Computed values

H-passivated GaN(000-1), neutral Si atom on Ga's site, H on three top atoms in four, 1.05 nm² cell by r2SCAN+rVV10 (remark: this method missed its lab check; the polar slab has an unscreened field) -> energy change on moving the atom from the sixth to the fourth layer -0.01 eV
clean Si(001)-2×1, band of the rock of SiH3 bonded to Ge (2 modes per cell) at the reacting site after the step SiH4(g) → SiH3* + H* (at neighbouring atoms of two dimers in one row (bare Ge and bare Ge)), 2.4 nm² cell by rev-vdW-DF2 (remark: not checked against measurements; the product may have lower forms) -> infrared band strength per cell for out-of-plane polarisation 0.8 km/mol
dissociation of adsorbed Ru(OH) into Ru* and OH* on Ru(10-11) by optB88-vdW//rev-vdW-DF2 (remark: this method puts whole depositions too far uphill) -> reaction energy with each species adsorbed separately 0.19 eV
gas-phase dissociation GaH2(SMe) → GaH2 + SMe by CCSD(T)//ωB97X-D3(BJ) (remark: not checked against measurements) -> D_0 3.58 eV
Me3SiCl on pristine In$_{0.5}$Ga$_{0.5}$As(110), coverage 0.69 per nm², intact by r2SCAN+rVV10 (remark: this method missed its lab check; the alloy is an ordered stand-in) -> energy of adsorption, negative when adsorption is favorable -0.67 eV
interstitial hydrogen in amorphous indium gallium zinc oxide (In:Ga:Zn = 1:1:2), 162-atom sample no. 3, Fermi level at the conduction band minimum, against ½H2 by HSE06 (relaxed in HSE06) (remark: a learned potential made the glass; not checked against measurements; includes a lasting rearrangement of the glass) -> lowest formation energy over all sites for a hydroxyl next to two trapped electrons at charge -1 0.54 eV
GaInZnO$_4$ (R3m), gallium-site barium by DFT (r2SCAN) -> Bader charge of the Ba atom in charge state -1 1.48 e
bare Al(100) following fluorine adsorption, 9.4 × 10¹⁴ cm⁻² F added, 1.27 nm² cell by r2SCAN+rVV10 (remark: a rebuilt layer, which a real surface needn't reach; this method missed its lab check on level shifts) -> Φ 5.61 eV, change in surface work function compared with the surface before modification 1.19 eV
aqueous cleavage of the Si-Si bond of SiH(OH)-SiH2 in the ring SiH(OH)(SiH2)4 (a cluster model of amorphous silicon) by OH⁻, 3 further explicit waters, etchant at 1 mol/L, direct path with no adduct by ωB97M-V/C-PCM//B3LYP-D4 (remark: this method missed its lab check; a lower path may exist) -> ΔG‡ at 25 °C (maximum rise in G from the reactants or any prior minimum) 75.8 kJ mol⁻¹, lg(k/s⁻¹) per bond from Eyring theory at 25 °C and c(etchant) = 1 mol/L -0.5
bond-breaking step that turns adsorbed HCHO into adsorbed CH$_2$ plus oxygen adatom on Co/Si-terminated CoSi(100) by RPBE//rev-vdW-DF2 (remark: not checked against measurements) -> reaction energy with each species adsorbed separately -0.39 eV
Ir substituting for Nb in amorphous NbN, mean over sites by DFT (r2SCAN) (remark: not checked against measurements; a learned potential made the glass; some hops differ from the host atom's; some hops don't start from their lowest state; sites were chosen for an easy hop of the host's atom) -> solute–vacancy binding energy for an adjacent Nb vacancy (positive = attraction) -0.26 eV
4H-SiC, silicon-site erbium, on the 2a site with 4 C neighbours at a mean 1.88 Å by hybrid DFT (HSE06) (remark: not checked against measurements) -> 0–0 transition energy for electron capture starting from charge state 0 2.43 eV, relaxation energy E$_{rel}$ (electron capture, initial charge 0) 0.49 eV, mean phonon energy of the q → q − 1 electron-capture transition with q = 0 75 meV, Huang–Rhys factor (lower bound) for electron capture in the 0 charge state 6.5, classical nonradiative multiphonon (NMP) barrier for electron capture in charge state 0 1.94 eV, photoluminescence peak energy for radiative recombination of a conduction-band electron with the defect in charge state 0 1.94 eV